Computed values

Fm-3m Rh(100) on C2/m Ga2O3(100) by r2SCAN+rVV10 → shortest interatomic distance across the interface 2.33 angstrom, interface dipole Δ 0.571 eV
Fe(100)/CaS(100) junction by r2SCAN+rVV10 → shortest interatomic distance across the interface 3.33 angstrom, interface dipole Δ 1.43 eV